Calculated properties

Q: What does TASK give for Li2Ag4O3 in #12?
A: The computed TASK band gap indirectness (E_dir − E_g) is 0.05 eV.

Task: estimate the TASK result for BaLaAlO4 in #107.
Answer: computed TASK band gap indirectness (E_dir − E_g) 0.11 eV

Q: What does TASK give for YAlO3 in #167?
A: The computed TASK band gap indirectness (E_dir − E_g) is 0.04 eV.

Q: What does TASK give for cubic double perovskite Sr2MgTeO6 in #225?
A: The computed TASK band gap indirectness (E_dir − E_g) is 0.00 eV.

Q: What does TASK give for Ca3BeSiN4 in C2?
A: The computed TASK band gap indirectness (E_dir − E_g) is 0.01 eV.

Task: estimate the TASK result for Li2ScTa2N5 in #12.
Answer: computed TASK band gap indirectness (E_dir − E_g) 0.18 eV

Task: estimate the TASK result for RbGe3AsS5 in Cc.
Answer: computed TASK band gap indirectness (E_dir − E_g) 0.09 eV

Task: estimate the TASK result for CsNa3Th2F12 in #143.
Answer: computed TASK band gap indirectness (E_dir − E_g) 0.07 eV

Q: What does TASK give for Ag2ReO4 in #156?
A: The computed TASK band gap indirectness (E_dir − E_g) is 0.18 eV.

Task: estimate the TASK result for Rb2W3Mo3Te6 in P-6.
Answer: computed TASK band gap indirectness (E_dir − E_g) 0.26 eV

Q: What does TASK give for Rb2GaAlF6 in #225?
A: The computed TASK band gap indirectness (E_dir − E_g) is 0.14 eV.

Q: What does TASK give for Y3GaO6 in #36?
A: The computed TASK band gap indirectness (E_dir − E_g) is 0.12 eV.

Q: What does TASK give for calcite-type AlBO3 in R-3c?
A: The computed TASK band gap indirectness (E_dir − E_g) is 0.07 eV.

Task: estimate the TASK result for Ba3SrTa2O9 in #164.
Answer: computed TASK band gap indirectness (E_dir − E_g) 0.07 eV

Q: What does TASK give for Sr2BeTeO6 in #225?
A: The computed TASK band gap indirectness (E_dir − E_g) is 0.00 eV.